First-principles data

Within r2SCAN+rVV10 with HSE06 band edges, rhombohedral RbHoSe2(10-14) covered by cubic CdSe(110) (remark: 4f levels left out) is found to have a valence offset (film less substrate) of -0.0515 eV and a conduction offset (film less substrate) of -1.23 eV.

Within r2SCAN+rVV10 with HSE06 band edges, aragonite-type NdBO3(011) covered by hexagonal MoS2(0001) (remark: 4f levels left out) is found to have a valence offset (film less substrate) of 0.242 eV and a conduction offset (film less substrate) of -4.73 eV.

Fm-3m BaO(100) on I-42d CuAlSe2(101) was studied in r2SCAN+rVV10 with HSE06 band edges, where its valence offset (film less substrate) equals 0.447 eV and its conduction offset (film less substrate) equals 1.36 eV.

cubic Ge(100) covered by tetragonal Ca4As2O(001) was studied in r2SCAN+rVV10 with HSE06 band edges, where its valence offset (film less substrate) equals -0.976 eV and its conduction offset (film less substrate) equals 0.212 eV.